Computed values

With LDA, we obtain for Se7 Si1 W4 in No. 8 (far pair) (remark: doubtful: it includes the strain energy of another functional's geometry) an interaction energy of the pair (negative for attraction) of -0.245 eV.
Calculations on Nb9 Ta1 Zr1 in No. 8 with r2SCAN-L yield a density of states within about 0.4 eV of the Fermi level of 1.454 states/eV per atom.
Calculations on vanadium at the tantalum position in F6 Ta1 Tl1 in No. 225 (1 in 4) with HSE06 (remark: doubtful: it includes the strain energy of another functional's geometry) yield a substitution energy of 3.67 eV.
With r2SCAN, we obtain for Ta substituting for Mo in CaMoO3 in Pnma (1 in 8) a density of states within about 0.4 eV of the Fermi level of 0.463 states/eV per atom.
Calculations on Al5 As1 Te4 in No. 71 with r2SCAN yield a bulk modulus of 61 GPa.
Calculations on the neutral oxygen interstitial in Ca1 Mn1 P2 Rh1 in No. 119 (25-atom cell) with BLYP yield a density of states within about 0.4 eV of the Fermi level of 0.456 states/eV per atom.
With PBEsol, we obtain for arsenic at the silicon position in Ge2 Pd4 Si2 Zr3 in No. 12 (1 in 6) a density of states within about 0.4 eV of the Fermi level of 0.390 states/eV per atom.
Calculations on Co1 Pd3 Si4 Zr2 in No. 21 with MS-B86bl yield a volume of 15.2 Å³ per atom.
With PBEsol, we obtain for the (101) surface of Ti4Fe in I4/m (11.0 Å film) a density of states within about 0.2 eV of the Fermi level of 1.177 states/eV per atom.
With HSE06, we obtain for Cu2CdSiSe3Te in Cm a shortest distance between two atoms of 2.297 Å.
With LDA, we obtain for As4 Cd4 Ge1 P4 Si3 in No. 1 (remark: doubtful: it includes the strain energy of another functional's geometry) an energy of mixing from CdSiPAs and CdGePAs in the Cc structure of 0.441 meV/atom.
With HSE06, we obtain for Ni3 Pt4 Sn1 in No. 139 (remark: doubtful: it includes the strain energy of another functional's geometry) an energy of formation of -0.42 eV per atom.